Calculated properties

As1 Cu1 O6 Sb1 in C2/c
functional: DFT (r2SCAN)
elastic tensor component C$_{46}$: 2.3 GPa

Ni3 Sn1 in P6$_3$/mmc
functional: DFT (r2SCAN)
elastic tensor component C$_{11}$: 300 GPa
elastic tensor component C$_{12}$: 132 GPa
elastic tensor component C$_{13}$: 122 GPa
elastic tensor component C$_{33}$: 331 GPa
elastic tensor component C$_{44}$: 56.4 GPa